Computed values

1. amorphous HfO2 surface bearing 6.7 OH groups per nm², diethylzinc adsorbed on a full inhibitor layer of butanethiol (bound by BuSH + OH* → C4H9S* + H2O; 3.3 per nm²), cell footprint 1.19 nm²: HSE06-D3(BJ)//r2SCAN+rVV10 (remark: not checked against measurements; one patch of a glass that a learned potential made) molecular E_ads, negative for exothermic adsorption -0.68 eV